compound & symmetry & case & method & redness a* & yellowness b* & chroma C* & share of sunlight that a flat surface absorbs [%] & transmittance of daylight through a film 200 nm thick [%] & width of the hyperbolic range of photon energy [eV] \\
\hline
Cs3Ge & C2 & wavelength: 555, thickness: 200 & r2SCAN & 1 & -11 & 11 & 71 & 3 & 0.00 \\